Computed values

## AlIn4Sb3P2 in Cm, ε_biax = +0.5% in the (001) plane
HSE06 results
theoretical band gap: 0.72 eV

## FrBrCl in C2/m
AK13 results
mean electronic relative permittivity: 2.815
long-wavelength refractive index (mean over directions): 1.678

## ZnCd2Te3 in P3m1, ε_biax = +0.5% in the (0001) plane
HSE06 results
lowest optical phonon at the zone centre (negative if imaginary): 29.38 cm⁻¹

## InZr3 in P63/mmc
r2SCAN results
resistivity from phonons at 300 K (in the basal plane): 89.39 μΩ cm
resistivity from phonons at 300 K (along c): 31.62 μΩ cm
electron-phonon coupling constant λ: 0.283
electrons' mean free path at 300 K: 7.232 nm